Calculated properties

SrPtSb in P-6m2 by r²SCAN → DOS within ~0.2 eV of E$_{F}$ 0.467 states/eV per atom, average v$_{F}$ 6.496 10⁵ m/s
monoclinic Cd$_{4}$HfCaSb$_{4}$ in P2/m, no. 10 by GGA-PBEsol (remark: doubtful) → DOS within ~0.2 eV of E$_{F}$ 0.325 states/eV per atom
tetragonal TaRuSr$_{2}$O$_{6}$ in P4/mmm, no. 123 by GGA-PBEsol → DOS within ~0.2 eV of E$_{F}$ 0.278 states/eV per atom, DOS spin polarization near E$_{F}$ -31.21 %, maximum spin magnetic moment on a single atom 0.754 μB
trigonal Ti$_{2}$CN in P-3m1, no. 164, ε_[0001] = +0.75%, uniaxial by GGA-PBE → DOS within ~0.2 eV of E$_{F}$ 0.412 states/eV per atom, average v$_{F}$ 3.792 10⁵ m/s, E$_{strained}$ − E$_{unstrained}$ 0.848 meV/atom, uniaxial normal stress (compression negative) 3.843 GPa
hexagonal NbN in P6$_{3}$mc, no. 186 by revTPSS → DOS within ~0.2 eV of E$_{F}$ 0.280 states/eV per atom, average v$_{F}$ 2.915 10⁵ m/s, energy relative to the rock-salt phase 300.4 meV/atom
trigonal Zr$_{2}$HfN$_{3}$ in P-3m1, no. 164 by LAK → DOS within ~0.2 eV of E$_{F}$ 0.314 states/eV per atom
rhombohedral BiCd$_{2}$Cl in R-3m, no. 166 by AM05 → DOS within ~0.2 eV of E$_{F}$ 0.316 states/eV per atom, average v$_{F}$ 7.203 10⁵ m/s
Y2IrNi in Fm-3m by revPBE → DOS within ~0.2 eV of E$_{F}$ 0.547 states/eV per atom, average v$_{F}$ 5.902 10⁵ m/s
HfCo2 in Fd-3m by GGA-PBE → DOS within ~0.2 eV of E$_{F}$ 1.272 states/eV per atom
trigonal W$_{2}$VCN$_{2}$ in P3m1, no. 156 by WC → DOS within ~0.2 eV of E$_{F}$ 0.341 states/eV per atom
orthorhombic PbSi$_{3}$C$_{2}$Ge$_{2}$ in Cmm2, no. 35 by GFN1-xTB (tight binding) → DOS within ~0.2 eV of E$_{F}$ 0.245 states/eV per atom
trigonal In$_{2}$Ti$_{4}$CO in P-3m1, no. 164 by PBEsol+U → DOS within ~0.2 eV of E$_{F}$ 0.515 states/eV per atom
VWSe2S2 in P3m1 by r²SCAN → DOS within ~0.2 eV of E$_{F}$ 0.576 states/eV per atom
hexagonal Mn$_{2}$P in P-62m, no. 189, FM ordering by r²SCAN (remark: doubtful: the average over energy may be far from the value at the Fermi level itself, and can even change the other way) → DOS within ~0.2 eV of E$_{F}$ 0.633 states/eV per atom
Ti2VMoN4 in Cm by GGA-PBE → DOS within ~0.2 eV of E$_{F}$ 0.481 states/eV per atom
HfRuCoNi in F-43m by GGA-PBEsol → DOS within ~0.2 eV of E$_{F}$ 0.775 states/eV per atom, average v$_{F}$ 1.853 10⁵ m/s, DOS spin polarization near E$_{F}$ -65.92 %, maximum spin magnetic moment on a single atom 1.857 μB